Computed values

formula; space group; system; method; result
cubic Ti6Sn2O; Fm-3m, no. 225; -; DFT (PBEsol); electronic density of states near the Fermi level (within about 0.2 eV) 1.237 states/eV per atom
WV3N4; Pmm2; -; DFT (r2SCAN); electrical resistivity at 300 K 11.2 micro-ohm cm
rock-salt sodium bromide; -; -1% strain applied along the [110] axis; LDA+SOC; reciprocal of the direction-averaged inverse hole effective mass 0.967 mₑ
trigonal SnSiGe2; P3m1, no. 156; at a pressure of 4.5 GPa; WC; electronic density of states near the Fermi level (within about 0.2 eV) 0.112 states/eV per atom